Simulation summary

Cu6CrO8 (Pm-3), at 600 K
functional: r2SCAN+U
frequency at which the normalised accumulated lattice thermal conductivity reaches 50%: 65 1/cm
frequency at which the normalised accumulated lattice thermal conductivity reaches 90%: 192 1/cm

K$_{2}$HgNp$_{3}$O$_{12}$ (C2/m)
functional: r²SCAN
modulus of the mercury nuclear quadrupole coupling e²Qq/h: 567 MHz
highest Hg NQR frequency: 284 MHz

CrNb$_{3}$(PO$_{4}$)$_{6}$ (R3), calculated at 300 K
functional: r2SCAN+U
intragrain lattice thermal conductivity along a for a grain size of 100 nm: 1.8 W m⁻¹ K⁻¹
b-axis κ$_{ph}$ within one 100 nm crystallite: 1.8 W m⁻¹ K⁻¹
c-axis κ$_{ph}$ within one 100 nm crystallite: 1.6 W m⁻¹ K⁻¹

PtSiS (Pca21)
functional: r²SCAN
remark: signs depend on the cell's orientation
second-order NLO tensor element d$_{32}$: -0.43 pm/V

YFeNiP2 (I-4m2)
functional: r2SCAN+SOC
orbital moment μ$_{L}$ of Y for spins parallel to the c axis: -0.005 μ_B
orbital moment μ$_{L}$ of Fe for spins parallel to the c axis: 0.034 μ_B
Y orbital moment for magnetization along the a axis: -0.007 μ_B
Fe orbital moment for magnetization along the a axis: 0.031 μ_B

AlPO4 (I-4), at 300 K
functional: r²SCAN
lattice thermal conductivity: 9.3 W m⁻¹ K⁻¹
monoisotopic lattice thermal conductivity: 9.3 W m⁻¹ K⁻¹
lattice thermal conductivity at a crystallite size of 100 nm: 7.7 W m⁻¹ K⁻¹
phonon thermal diffusivity: 5.8 mm²/s
specific-heat-weighted anharmonic phonon linewidth in percent of frequency: 2.2

Pd$_{4}$Pt$_{4}$Au (I4/mmm)
functional: r2SCAN+SOC
magnetocrystalline anisotropy constant: -1.13 MJ/m³
magnetocrystalline anisotropy (MCA): -0.12 meV per magnetic atom

Mg$_{3}$WO$_{6}$ (R$\bar{3}$), Cl atom occupying an O lattice site (ClO), 18f site at (0.02, 0.2, 0.4), most favorable growth conditions for the defect
functional: r2SCAN with HSE06 band edges
remark: further charges may be stable
defect formation energy E^f for a mid-gap Fermi level: 0.53 eV

In$_{x}$Ga$_{1-x}$N (x = 0.0625)/In$_{x}$Al$_{1-x}$N (x = 0.1875) heterostructure grown on ZnO(0001)
functional: HSE06+SOC
remark: this method failed a lab check: barrier for holes
E$_{v}$(In$_{0.0625}$Ga$_{0.9375}$N) - E$_{v}$(In$_{0.1875}$Al$_{0.8125}$N): 0.359 eV

SnGe4Te4Se (R3m), holes
functional: HSE06+SOC
maximum S²σ/τ at 300 K: 16 ×10¹⁰ W/(m K² s)
maximum S²σ/τ at 600 K: 47 ×10¹⁰ W/(m K² s)
maximum S²σ/τ at 900 K: 82 ×10¹⁰ W/(m K² s)

CaScIrO6 (P-31c)
functional: r²SCAN
V$_{zz}$ at the Ir nucleus: 8.83 ×10²¹ V/m²
asymmetry parameter of the electric field gradient at Ir: 0.00
modulus of the iridium nuclear quadrupole coupling e²Qq/h: 174 MHz
highest Ir NQR frequency: 87.1 MHz

Ti$_{3}$Fe$_{2}$Ga$_{3}$ (P$\bar{6}$2m)
functional: r²SCAN
mean spins by Hirshfeld partitioning (Fe): 1.72 μB

Sr$_{2}$LaWN$_{4}$ (Pmn2$_{1}$)
functional: r²SCAN
5d orbital population per La atom (occupied states): 1.6
occupied La 5d band center relative to the valence band maximum: -3.84 eV
4f orbital population per La atom (occupied states): 0.2
occupied La 4f band center relative to the valence band maximum: -3.16 eV
5d orbital population per W atom (occupied states): 3.5
occupied W 5d band center relative to the valence band maximum: -5.29 eV

Cr$_{2}$ZnC (P6$_{3}$/mmc)
functional: r2SCAN+SOC
Cr orbital moment for magnetization along the a axis: -0.013 μ_B
orbital moment μ$_{L}$ of Cr for spins parallel to the c axis: -0.005 μ_B

KTlO$_{2}$ (R$\bar{3}$m), Ba atom occupying a K lattice site (BaK)
functional: r2SCAN with HSE06 band edges
remark: further charges may be stable
(0/1+) charge transition level above the VBM: 2.05 eV

alpha-Bi2O3 (P21/c), Sn on Bi's site, site 4e at 0.02 0.18 0.36, in the growth that favours it most
functional: r2SCAN with HSE06 band edges
defect formation energy ΔH$_{D}$,q (q = +1, E$_{F}$ = E$_{V}$): -0.70 eV

Mn$_{3}$CrSe$_{6}$ (R$\bar{3}$)
functional: r2SCAN+SOC
magnetocrystalline anisotropy constant: 0.22 MJ/m³
magnetocrystalline anisotropy (MCA): 0.073 meV per magnetic atom
μ₀H_a: 0.68 T
κ (magnetic hardness): 0.64
upper bound on (BH)_max: 137 kJ/m³

CaCrIrO$_{6}$ (P$\bar{3}$1c)
functional: r2SCAN+SOC
Cr orbital moment for magnetization along [0.10 0 1]: -0.047 μ_B
Ir orbital moment for magnetization along [0.10 0 1]: -0.005 μ_B
O orbital moment for magnetization along [0.10 0 1]: 0.012 μ_B
orbital moment μ$_{L}$ of Ir with magnetisation parallel to [120]: 0.034 μ_B

ML BiOCl/Zn(10$\bar{1}$0) interface
functional: r2SCAN+rVV10 with HSE06 band edges
remark: this method failed a lab check: a barrier's change between two contacts, against spectra
Schottky barrier height for electrons: -0.331 eV

Ba2SrWO6 (C2/m), Mn on W's site, in the growth that favours it most
functional: r2SCAN with HSE06 band edges
defect formation energy E^f for a mid-gap Fermi level: 0.82 eV

O (Fmmm)
functional: r2SCAN+rVV10
E(VB) − E(VB−1) in the spin channel of the valence-band maximum: 0.33 eV

LaAlO$_{3}$(01$\bar{1}$2) [R$\bar{3}$c]/PbTe(100) [Fm$\bar{3}$m]
functional: r2SCAN+rVV10 with HSE06 band edges
E$_{v}$(LaAlO$_{3}$) - E$_{v}$(PbTe): -1.59 eV
E$_{c}$(LaAlO$_{3}$) - E$_{c}$(PbTe): 3.50 eV

Ba$_{2}$GaNbO$_{6}$ (Fm$\bar{3}$m)
functional: r²SCAN
conduction-band polaron mass: 6.9 m_0

Ba$_{4}$Mg$_{3}$Ag$_{2}$ (C2/m)
functional: r²SCAN
V$_{zz}$ at the Ag nucleus: 7.95 ×10²¹ V/m²
asymmetry parameter of the electric field gradient at Ag: 0.38

Mg$_{4}$MnSe$_{5}$ (I$\bar{4}$)
functional: r2SCAN+rVV10
one-dimensional rms displacement of Mg atoms at 0 K: 0.061 Å
one-dimensional rms displacement of Mn atoms at 0 K: 0.052 Å
one-dimensional rms displacement of Se atoms at 0 K: 0.047 Å

VPtB (Cmcm)
functional: r²SCAN
V$_{zz}$ at the Pt nucleus: -9.99 ×10²¹ V/m²
asymmetry parameter of the electric field gradient at Pt: 0.05

FeNi4 (I4/m)
functional: r2SCAN+SOC
orbital moment μ$_{L}$ of Fe for spins parallel to the c axis: 0.055 μ_B
Fe orbital moment for magnetization along the a axis: 0.056 μ_B

Sc$_{2}$CoNi$_{3}$ (P6$_{3}$/mmc)
functional: r2SCAN+SOC
orbital moment μ$_{L}$ of Sc with magnetisation parallel to [120]: -0.005 μ_B
orbital moment μ$_{L}$ of Ni with magnetisation parallel to [120]: 0.017 μ_B

Ta$_{2}$MoAu (P4/mmm), 197Au Mössbauer resonance
functional: r²SCAN
QS(Au): -1.39 mm/s
V$_{zz}$ at the Au nucleus: -13.1 ×10²¹ V/m²
asymmetry parameter of the electric field gradient at Au: 0.00

Mn$_{4}$Zn$_{5}$ (I4/mmm)
functional: r2SCAN+SOC
orbital moment μ$_{L}$ of Mn for spins parallel to the c axis: 0.008 μ_B
Mn orbital moment for magnetization along the a axis: 0.008 μ_B

Pt5TlSi (P4/mmm)
functional: r²SCAN
V$_{zz}$ at the Si nucleus: 0.26 ×10²¹ V/m²

ZnIrAsO$_{6}$ (P$\bar{3}$1c), 193Ir Mössbauer resonance
functional: r²SCAN
QS(Ir): 0.88 mm/s
V$_{zz}$ at the Ir nucleus: 5.69 ×10²¹ V/m²
asymmetry parameter of the electric field gradient at Ir: 0.00